{"compound": "K4OBr2", "space_group": "C2/m", "method": "r2SCAN+rVV10", "computed direct band gap [eV]": 1.98}
{"compound": "BaAuP", "space_group": "P2₁3, No. 198", "method": "HSE06 hybrid DFT", "computed direct band gap [eV]": 1.25}
{"compound": "Ge(OH)F", "space_group": "P2₁2₁2₁, No. 19", "method": "HSE06 hybrid DFT", "computed direct band gap [eV]": 4.41}
{"compound": "LiCa2IO6", "space_group": "P21/c", "system": "no spin", "method": "r2SCAN meta-GGA", "computed direct band gap [eV]": 4.03}
{"compound": "KSr₂Ta₃O₁₀", "space_group": "Amm2, No. 38", "method": "HSE06 hybrid DFT", "computed direct band gap [eV]": 4.01, "volumetric mass density [g/cm3]": 6.48, "decomposition energy ΔE_d (compound minus competing phases) [meV atom⁻¹]": 16}
{"compound": "SiICl", "space_group": "P21/m", "method": "HSE06 hybrid DFT", "computed direct band gap [eV]": 2.13}
{"compound": "MoO₂F₂", "space_group": "Cmcm, No. 63", "method": "HSE06 hybrid DFT", "computed direct band gap [eV]": 5.50}
{"compound": "Rb3BN2", "space_group": "R-3c", "method": "r2SCAN meta-GGA", "computed direct band gap [eV]": 1.97}
{"compound": "LaBi₃S₆", "space_group": "P2₁/m, No. 11", "method": "HSE06 hybrid DFT", "computed direct band gap [eV]": 1.91, "computed E_gap with SO coupling [eV]": 1.44}
{"compound": "In4SiS4", "space_group": "Cc", "method": "HSE06 hybrid DFT", "computed direct band gap [eV]": 1.31}
{"compound": "CaLaO₂I", "space_group": "Cmcm, No. 63", "method": "HSE06 hybrid DFT", "computed direct band gap [eV]": 4.67, "volumetric mass density [g/cm3]": 4.80, "decomposition energy ΔE_d (compound minus competing phases) [meV atom⁻¹]": 37}
{"compound": "BaPbZr₂O₆", "space_group": "R3, No. 146", "method": "HSE06 hybrid DFT", "computed direct band gap [eV]": 5.08, "volumetric mass density [g/cm3]": 7.05, "decomposition energy ΔE_d (compound minus competing phases) [meV atom⁻¹]": 26}
{"compound": "ThCdSbN", "space_group": "P4/nmm, No. 129", "method": "HSE06 hybrid DFT", "computed direct band gap [eV]": 1.25, "volumetric mass density [g/cm3]": 8.84}
{"compound": "K2In2SnO6", "space_group": "C2/m", "method": "HSE06 hybrid DFT", "computed direct band gap [eV]": 3.97, "volumetric mass density [g/cm3]": 5.08, "decomposition energy ΔE_d (compound minus competing phases) [meV atom⁻¹]": -8}
{"compound": "Ba(IO₃)₂", "space_group": "R3, No. 146", "method": "HSE06 hybrid DFT", "computed direct band gap [eV]": 3.76}
{"compound": "PdSeO3", "space_group": "P21/m", "method": "HSE06 hybrid DFT", "computed direct band gap [eV]": 3.22}